Calculated properties

| compound | system | functional | intrinsic atomic orbital charge on Zn [e] | intrinsic atomic orbital charge on the 5-aminotetrazolate ligand [e] | intrinsic atomic orbital charge on the hydroxide ligand [e] | mean intrinsic atomic orbital charge per water ligand [e] | intrinsic atomic orbital charge on the most positive H [e] |
|---|---|---|---|---|---|---|---|
| [Zn(CH2N5)(OH)(H2O)3] in water | distorted trigonal bipyramidal, singlet, ligand bound by 1 ring N; ligand, in any protonation state: 5-aminotetrazolate | ωB97M-V/SMD//B3LYP-D4 with no outer waters | 1.54 | -0.77 | -0.83 | 0.02 | 0.435 |